Calculated properties

O2/Pd(111) with 3/8 ML coadsorbed oxygen (distant from the pair) by the mean of r²SCAN and BEEF-vdW (remark: may be unconverged) → work function prior to adsorption of O2 6.20 eV
O2/Zr(0001) with 3/8 ML coadsorbed oxygen (distant from the pair) by the mean of r²SCAN and BEEF-vdW (remark: may be unconverged) → work function prior to adsorption of O2 4.13 eV